Computed values

Within a mean-field microkinetic model on rev-vdW-DF2 (worse than guessing on published processes), RuAl thermal ALD with alternating RuO4 and AlH(CH3)2 pulses, RuO4 first, on RuAl(110) with mixed Al–Ru termination (doses: 10 Pa for 2 s then 100 Pa for 10 s, with 5 s purges) (remark: this model missed its lab check; saturation is unsure, as dense layers rebuild the surface; no growth of RuAl, with solid Al2O3 favoured; that may be false, as this functional puts deposition too far uphill) is found to have a net Al growth per cycle (100 °C) of 0.00 atoms/nm² and a net Ru growth per cycle (100 °C) of 0.00 atoms/nm². Within a mean-field microkinetic model on r2SCAN+rVV10//rev-vdW-DF2 (worse than guessing on published processes), thermal ALD of CuAl on Al/Cu-terminated η2-CuAl(001) (axes b < c < a) from [CuI]3, then Al(CH3)3 (doses: 10 Pa for 2 s then 100 Pa for 10 s, with 5 s purges) (remark: this model missed its lab check; growth may be false or begin too cold, as the functionals may put it too far downhill; growth from the precursor alone may be false; saturation is unsure, as dense layers rebuild the surface; unlimited, CVD-like growth from an endless supply of gas, off the film's composition, with solid C favoured; not yet steady) is found to have a net Al growth per cycle (300 °C) of 33 atoms/nm² and a net Cu growth per cycle (300 °C) of 71 atoms/nm². thermal ALD of Ni2Al3 on Al-terminated Ni2Al3(10-11) from Ni(CO)4, then Al(N(CH3)2)3, then H2 (doses: 10 Pa for 2 s then 100 Pa for 10 s then 100 Pa for 10 s, with 5 s purges) was studied in a mean-field microkinetic model on r2SCAN+rVV10//rev-vdW-DF2 (worse than guessing on published processes) (remark: this model missed its lab check; growth from the precursor alone may be false; the model has no sink for the precursor's carbon, so any that stays limits growth; no growth of Ni2Al3, with solid C favoured; that may be false, as this functional puts deposition too far uphill; a gap in growth may be false, as a full layer can jam in the model), where its net Al growth per cycle (200 °C) equals 0.00 atoms/nm² and its net Ni growth per cycle (200 °C) equals 0.00 atoms/nm². thermal ALD of CuAl2 on Al/Cu-terminated θ-CuAl2(101) from [Cu(iPr-amd)]2, then AlH(CH3)2 (doses: 10 Pa for 2 s then 100 Pa for 10 s, with 5 s purges, iPr-amd: N,N'-diisopropylacetamidinate) was studied in a mean-field microkinetic model on rev-vdW-DF2 (worse than guessing on published processes) (remark: this model missed its lab check; growth from the precursor alone may be false; the precursor already loosens a ligand as it lands; the model has no sink for the precursor's carbon, so any that stays limits growth; saturation is unsure, as dense layers rebuild the surface; the cycles deposit an excess of the co-reactant's metal, off the film's composition, with solid AlN favoured; the amount may depend on the film's assumed reach; the co-reactant alone keeps depositing its own metal), where its net Al growth per cycle (100 °C) equals 430 atoms/nm² and its net Cu growth per cycle (100 °C) equals 8.1 atoms/nm². ZrAl3 grown by thermal ALD on Al-terminated ZrAl3(110) in the D0_23 (ZrAl3-type) structure with the pulse sequence ZrI4 → Al(CH3)3 (doses: 10 Pa for 2 s then 100 Pa for 10 s, with 5 s purges) was studied in a mean-field microkinetic model on rev-vdW-DF2 (worse than guessing on published processes) (remark: this model missed its lab check; saturation is unsure, as dense layers rebuild the surface; no growth of ZrAl3, with solid ZrC favoured; that may be false, as this functional puts deposition too far uphill), where its net Al growth per cycle (200 °C) equals 0.00 atoms/nm² and its net Zr growth per cycle (200 °C) equals 0.00 atoms/nm².